First-principles data

The silicon-fluorine pair (Si_{Ge}–F_{i}) in diamond-cubic germanium (C3v-symmetric defect of charge -1, computed at the measured unit-cell dimensions) was studied in PBEsol (remark: the cell may be too small; may depend on the cell's size and k-points), where its bond length r(Si–F) in the defect centre equals 1.808 Å.